Computed values

r2SCAN meta-GGA predicts that trigonal Mg2GePBr5 in P3m1 has a smallest direct gap of the r2SCAN band structure underlying the model of 1.96 eV.
r2SCAN+rVV10 predicts that orthorhombic hafnium(IV) sulfide (HfS2) in Pca21 has a crystal density of 6.87 g/cm^3 and a crystal binding energy relative to isolated atoms of 5.97 eV per atom. In the lab, HfS2 (hexagonal, P-3m1) shows a density of 6.03 g/cm³ (theoretical density).
r2SCAN+rVV10 gives rhombohedral RbC4H in R-3m a cell volume per atom of 16.5 Å³ per atom.
GGA-PBE predicts that trigonal PdPo2 in P-3m1 has a net magnetic moment μ of 0.00 μ_B/atom.